Calculated properties

| crystal | symmetry | case | functional | remark | result |
|---|---|---|---|---|---|
| MoRu6 | - | (001) film, about 12 Å thick ({210} on the underlying cubic axes), with Ni for the outermost Ru | LDA | - | work function φ 4.9 eV |
| PbNiK2N6O12 | Fm-3, #202 | neutral vacant K site, 44-atom cell | TASK | - | net spin magnetisation per cell 3 μ_B; largest local spin magnetic moment μ_spin 1.223 μ_B |
| Sc4As3Se | Pm-3m, #221 | Se-site Br, 1 in 4 | PET-OMat-S (machine-learned potential) | - | substitutional energy 1.2 eV |
| Y4Se3S | Pm-3m, #221 | neutral vacant S site, 32-atom cell, from the pure elements | vdW-DF-cx | doubtful: it includes the strain energy of another functional's geometry | ΔEf 4.7 eV |
| NbAs2 | C2/m | Cr substituting for Nb, 10% Cr | r²SCAN | - | a-axis lattice constant 9.336 Å; unit-cell edge length b 3.408 Å; c lattice constant 7.817 Å; mean dopant–neighbour distance over the 11 closest atoms 2.833 Å; change in cell volume per atom -0.940 % |
| Ru7CoAl8 | Cmmm | neutral Co-on-Ru antisite (site 1 of 4), 32-atom cell | r²SCAN | - | mean outward relaxation of the nearest neighbours around the defect -0.028 Å; largest host-atom relaxation distance 0.029 Å |
| Cu2LuLaO2Se2 | P4mm, #99 | O-site F, 1 in 8 | r2SCAN+D3(BJ)-ATM | - | substitutional energy 1.0 eV |
| Hf2NiC | Cmcm | (001) surface, 8.4 Å film | PBEsol | - | work function φ 3.7 eV |
| Sr2Zn2GeSn | P-6m2 | (11-20) surface, 6.7 Å film | r2SCAN+rVV10 | - | surface energy per unit area 1.1 J/m² |
| Cd3BeTe4(100) | I-42m, #121 | 12.5 Å film | r²SCAN | - | surface energy per unit area 0.7 J/m² |
| BiCuMg14 | P-6m2, #187 | Mg-site Al (next to 12 Mg), 7.14% Al | HSE06 | - | density of states within about 0.4 eV of the Fermi energy 0.344 states/eV per atom |
| V6WO12 | R-3 | (11-20) surface, 8.9 Å film | r²SCAN | - | ionization potential (IP) 3.7 eV |
| SnVNb14 | P4/mmm, #123 | - | HSE06 | - | density of states within about 0.4 eV of the Fermi energy 0.909 states/eV per atom |
| TiS3 | P21/m | Co substituting for Ti, 1 in 8 | rVV10 | doubtful: the moment doesn't fit the electron count, so bands are partly filled on this k-mesh | net spin magnetisation per cell 0.889 μ_B; largest local spin magnetic moment μ_spin 0.412 μ_B |
| Ga3Al4N7 | R3m | P substituting for N (site 7 of 7), 3.57% P | r²SCAN | - | a-axis lattice constant 3.154 Å; c lattice constant 54.15 Å; mean dopant–neighbour distance over the 4 closest atoms 2.163 Å; change in cell volume per atom 2.506 % |
| CaF2-type platinum dialuminide | - | Pt-site Ga, 1 in 16 | r2SCAN+rVV10 | doubtful | substitutional energy 2.2 eV |
| CuPt3La4 | Pmm2, #25 | - | r2SCAN+SOC | - | density of states within about 0.4 eV of the Fermi energy 0.755 states/eV per atom |
| BiInRb2Br4Cl2 | P1, #1 | - | PET-MAD-S 1.6 (machine-learned potential) | - | bulk modulus 12 GPa |
| FeNiRh4S8 | F-43m | - | MACE-MPA-0 (machine-learned potential) | - | bulk modulus 96 GPa |
| Sr2PbO4-type cadmium stannate | - | Sn-site Cu, 1 in 4 | r2SCAN+rVV10 | - | net spin magnetisation per cell 1 μ_B; largest local spin magnetic moment μ_spin 0.469 μ_B |
| Ga2NiCo2IrFe2 | P-4m2, #115 | neutral vacant Ir site, 32-atom cell, from the pure elements | PBEsol | - | ΔEf 1.5 eV |
| AlNiCoRu | I-4m2, #119 | neutral vacant Co site, 32-atom cell, from the pure elements | HSE06 | doubtful: it includes the strain energy of another functional's geometry | ΔEf 2.0 eV |
| SnBa5S6 | C2/m, #12 | - | HSE06 | - | a-axis lattice constant 7.743 Å; unit-cell edge length b 13.41 Å; c lattice constant 7.736 Å |
| Pt3V(100) | P21/m, #11 | 9.4 Å film | MACE-MPA-0 (machine-learned potential) | - | surface energy per unit area 1.9 J/m² |
| rubidium calcium chloride | R3c, #161 | neutral vacant Cl site, 30-atom cell | r²SCAN | - | largest host-atom relaxation distance 0.493 Å |
| chalcopyrite copper indium telluride | - | In-site Pb, 1 in 8 | HSE06 | doubtful: it includes the strain energy of another functional's geometry | substitutional energy 1.2 eV |
| Zn2Au2Ba3P4 | P-3m1, #164 | Zn-site Hg, 1 in 8 | PBEsol | - | density of states within about 0.4 eV of the Fermi energy 0.193 states/eV per atom |
| Ti2PtCuAl2 | P-6m2 | (11-20) surface, 6.5 Å film | MS-B86bl | - | density of states within about 0.2 eV of the Fermi energy 0.986 states/eV per atom |
| Zr3PtN | Cmcm | (110) surface, 6.4 Å film | PBEsol | - | density of states within about 0.2 eV of the Fermi energy 0.684 states/eV per atom |
| Zn2Hg2S3Se | Cm, #8 | - | r2SCAN+D4 | - | theoretical bandgap 0.8 eV |
| Hf3Zr2S9Se | P3m1 | P substituting for S (site 7 of 9), 1 in 27 | r2SCAN+D3(BJ) | - | a-axis lattice constant 3.663 Å; c lattice constant 29.32 Å; mean dopant–neighbour distance over the 3 closest atoms 2.573 Å; change in cell volume per atom -0.273 % |
| AlAg2 | P21/m, #11 | - | r²SCAN | - | theoretical bandgap 0.0 eV |